Task: estimate the HSE06+SOC result for n-type carriers in BaCaN3Ta in No. 63.
Answer: Seebeck coefficient at 300 K (doping 1e+18 per cm³) -443 μV/K, Seebeck coefficient at 300 K (doping 1e+19 per cm³) -257 μV/K, Seebeck coefficient at 300 K (doping 1e+20 per cm³) -111 μV/K and Seebeck coefficient at 300 K (doping 1e+21 per cm³) -38 μV/K

Q: What does r2SCAN+SOC give for p-type carriers in CaH2O7P2 in No. 15 (remark: The holes are so heavy that they may hop rather than move in bands, which the calculation assumes)?
A: The Seebeck coefficient at 600 K (doping 1e+18 per cm³) is 824 μV/K, the Seebeck coefficient at 600 K (doping 1e+19 per cm³) is 626 μV/K, the Seebeck coefficient at 600 K (doping 1e+20 per cm³) is 427 μV/K and the Seebeck coefficient at 600 K (doping 1e+21 per cm³) is 229 μV/K.

Task: estimate the r2SCAN result for Cs2Cu3F12Ti in No. 14.
Answer: mean on site force constant (Cs) 24 N/m, mean on site force constant (Cu) 247 N/m, mean on site force constant (Ti) 493 N/m and mean on site force constant (F) 121 N/m

When Ga2O3 (β, C2/m) is measured, the thermal conductivity is 0.2 W/(cm K) and the thermal conductivity is 21 W/(m K).
Q: What does r2SCAN give for Ga2O3 in P63/mmc (at 300 K)?
A: The lattice thermal conductivity (a) is 5.9 W/(m K), the lattice thermal conductivity (b) is 5.9 W/(m K) and the lattice thermal conductivity (c) is 6.7 W/(m K).

Q: What does r2SCAN+U give for Sc3MoO6 in R-3 (at 600 K)?
A: The frequency below which heat is carried in 100 nm grains (50%) is 96 cm-1 and the frequency below which heat is carried in 100 nm grains (90%) is 253 cm-1.

Q: What does r2SCAN give for ZrRu4Al3 in P4/mmm?
A: The electron phonon coupling lambda is 0.34, the three lowest branches share of lambda is 29 %, the superconducting temperature is 0.00 K, the superconducting temperature anisotropic is 0.12 K, the Sommerfeld coefficient with phonon enhancement is 19 mJ/(K² mol of formula units) and the states of both spins at Fermi level is 0.76 per eV per atom.

Q: What does r2SCAN give for C15 Rh2Sr?
A: The rms displacement along one axis at 0 K (Sr) is 0.041 Å and the rms displacement along one axis at 0 K (Rh) is 0.039 Å.

Task: estimate the r2SCAN result for MgNaO7P2Rb in No. 36.
Answer: refractive indices for light polarised (along a) 1.485, refractive indices for light polarised (along b) 1.480 and refractive indices for light polarised (along c) 1.467

Q: What does HSE06+SOC give for p-type carriers in Al2O8Si2Sr in No. 165?
A: The Seebeck coefficient at 600 K (doping 1e+18 per cm³) is 759 μV/K, the Seebeck coefficient at 600 K (doping 1e+19 per cm³) is 560 μV/K, the Seebeck coefficient at 600 K (doping 1e+20 per cm³) is 363 μV/K and the Seebeck coefficient at 600 K (doping 1e+21 per cm³) is 171 μV/K.

Q: What does r2SCAN+rVV10 give for LuRbS2 in No. 166?
A: The mean phonon frequency (Rb) is 87 cm-1, the mean phonon frequency (Lu) is 104 cm-1 and the mean phonon frequency (S) is 231 cm-1.

Task: estimate the r2SCAN result for InIrO4 in No. 14 (temp. 300 K).
Answer: median free path (heat carriers) 53 nm, median speed (heat carriers) 3.0 km/s and median lifetime (heat carriers) 15 ps

Task: estimate the HSE06+SOC result for electrons in KYSiS4 in P21.
Answer: Seebeck coefficient at 300 K (doping 1e+18 per cm³) -578 μV/K, Seebeck coefficient at 300 K (doping 1e+19 per cm³) -380 μV/K, Seebeck coefficient at 300 K (doping 1e+20 per cm³) -185 μV/K and Seebeck coefficient at 300 K (doping 1e+21 per cm³) -26 μV/K

Q: What does r2SCAN give for the Zr(3d) photoemission peak of B2BaO6Zr in No. 148 (reference: zirconium, in space group 194)?
A: The binding energy from the valence band top is 180.10 eV, the binding energy shift is 1.30 eV, the initial state part of the shift is -1.22 eV and the screening part of the shift is 2.52 eV.

Q: What does HSE06+SOC give for p-type carriers in Ba2CaSrTe4 in No. 10?
A: The Seebeck coefficient at 300 K (doping 1e+18 per cm³) is 450 μV/K, the Seebeck coefficient at 300 K (doping 1e+19 per cm³) is 261 μV/K, the Seebeck coefficient at 300 K (doping 1e+20 per cm³) is 103 μV/K and the Seebeck coefficient at 300 K (doping 1e+21 per cm³) is 29 μV/K.

Q: What does r2SCAN give for F6PdSn in No. 148?
A: The calculated band gap is 2.43 eV.

Task: estimate the r2SCAN+U result for CaF6Mn in No. 148.
Answer: rms displacement along one axis at 298 K (Ca) 0.127 Å, rms displacement along one axis at 298 K (Mn) 0.111 Å and rms displacement along one axis at 298 K (F) 0.156 Å